Computed values

SevenNet-l3i5 (machine-learned potential) run on Au2AgPd5In2 (space group Pm) finished: G_VRH = 30.29 GPa, Hill Young's modulus EH = 83.29 GPa, largest normal-mode wavenumber at the simulation cell's Brillouin-zone center = 190.0 cm⁻¹, E_mix (ref. AuAg3In and AuPd3In, both R3m) = -43.95 meV per atom, Poisson's ratio from the Hill-averaged bulk and shear moduli = 0.375, polycrystalline longitudinal sound velocity = 3.559 km/s
MACE-MPA-0 (machine-learned potential) run on Y2Sc4AlInN8 (space group Fmmm) finished: G_VRH = 118.8 GPa, Hill Young's modulus EH = 292.7 GPa, largest normal-mode wavenumber at the simulation cell's Brillouin-zone center = 609.2 cm⁻¹, E_mix (ref. YSc2AlN4 and YSc2InN4, both Pmmm) = -2.356 meV per atom
MACE-MPA-0 (machine-learned potential) run on BaSrTiSnO6 (space group Pmmm) finished: G_VRH = 88.22 GPa, Hill Young's modulus EH = 220.9 GPa, largest normal-mode wavenumber at the simulation cell's Brillouin-zone center = 705.5 cm⁻¹, Poisson's ratio from the Hill-averaged bulk and shear moduli = 0.252, polycrystalline longitudinal sound velocity = 6.642 km/s, speed of sound (shear waves, polycrystal) = 3.824 km/s
MACE-MPA-0+D3(BJ) (machine-learned potential) run on CdMgZn2O4 (space group Amm2) finished: G_VRH = 23.69 GPa, Hill Young's modulus EH = 65.95 GPa, largest normal-mode wavenumber at the simulation cell's Brillouin-zone center = 565.0 cm⁻¹, E_mix (ref. CdZn3O4 and CdMg3O4, both Amm2) = -1.573 meV per atom, Poisson's ratio from the Hill-averaged bulk and shear moduli = 0.392, polycrystalline longitudinal sound velocity = 5.156 km/s
PET-OMat-S (machine-learned potential) run on LiAgNb2Te6 (space group C2/m) finished: G_VRH = 18.69 GPa, Hill Young's modulus EH = 49.25 GPa, largest normal-mode wavenumber at the simulation cell's Brillouin-zone center = 402.9 cm⁻¹
MACE-MPA-0+D3(BJ) (machine-learned potential) run on In3GaSe4 (space group Pm) finished: G_VRH = 15.48 GPa, Hill Young's modulus EH = 39.10 GPa, Poisson's ratio from the Hill-averaged bulk and shear moduli = 0.263
optB88-vdW run on NbWSSe3 (space group P3m1) finished: G_VRH = 26.90 GPa, Hill Young's modulus EH = 68.08 GPa, elastic stiffness constant C11 = 164.8 GPa, elastic stiffness constant C12 = 46.41 GPa, elastic stiffness constant C13 = 11.48 GPa, elastic stiffness constant C33 = 50.49 GPa
PET-OMat-S (machine-learned potential) run on FeCoPdNi (space group Pmmm) finished: G_VRH = 83.13 GPa, Hill Young's modulus EH = 216.0 GPa, Poisson's ratio from the Hill-averaged bulk and shear moduli = 0.299